r2SCAN run on MgPtIn [F-43m] finished: bulk modulus = 94 GPa
r2SCAN run on rhombohedral Cd2Hg2SeTe3 [R3m, #160] finished: formation energy = -0.39 eV per atom
HSE06 run on tetragonal SrSnSSe [P4/mmm, #123], using the SrPbSSe cell parameters finished: mean distance to the nearest neighbour = 3.046 Å, mean distance from the Sn site to its 6 nearest neighbours = 3.058 Å
r2SCAN run on FeRh2In [P4/mmm], -4.5% uniaxial strain along [100] finished: volume = 14.8 Å³ per atom
MACE-MPA-0 (machine-learned potential) run on orthorhombic Pt2CuAl [Pmmm, #47] finished: formation energy = -0.69 eV per atom
PBEsol run on hexagonal AgZn5 [P-62m, #189] finished: density of states within about 0.2 eV of the Fermi level = 0.157 states/eV per atom, shear modulus (Hill average) = 52.52 GPa, Young's modulus (Hill average) = 134.7 GPa, elastic constant C11 = 166.9 GPa, elastic constant C12 = 59.84 GPa, elastic constant C13 = 79.72 GPa
sX-LDA run on LaCuSi [P-6m2] finished: density of states within about 0.2 eV of the Fermi level = 0.590 states/eV per atom
r2SCAN run on monoclinic Ti2Zr4B3C [C2, #5] finished: density of states within about 0.2 eV of the Fermi level = 0.502 states/eV per atom